Calculated properties

Hf3Mn2Ir in P4/mmm, (101) surface, 12.0 Å film by DFT-r2SCAN -> N(E) within ~0.2 eV of E_F 0.408 states/eV per atom, spin polarization P close to the Fermi level -2.41 %, max. atomic spin moment m_s 4.136 Bohr magnetons
BaCaCuBiO5 in P4mm, N substituting for O (4-fold site), 1 in 20 by DFT-HSE06 (remark: doubtful) -> cell spin magnetic moment 3.909 Bohr magnetons, max. atomic spin moment m_s 0.733 Bohr magnetons
Hf5N4(100) surface in I4/m, 3.5 Å film by BEEF-vdW -> WF 3.10 eV
VFeSb in P63/mmc, (11-20) surface, 4.3 Å film by PBEsol+DMFT -> computed energy band gap 0.00 eV
SnTiS2Se2 in P-3m1, point defect V_{Se}^{0}, 54-atom cell by r2SCAN+D3(BJ) -> average outward displacement of the defect's nearest neighbors 0.078 angstrom, maximum displacement of a host atom from its unrelaxed position 0.101 angstrom
NiFeK2Cl6 in C2 by DFT-r2SCAN -> computed energy band gap 0.99 eV
LaRuIrB2 in I-4m2 by DFT-r2SCAN -> volume per atom 15.8 Å3/atom
MnI4 in P-1, point defect V_{I}^{0} (1-fold site), 30-atom cell, Mn-rich by r2SCAN+rVV10 (remark: doubtful: it includes the strain energy of another functional's geometry) -> formation energy -0.37 eV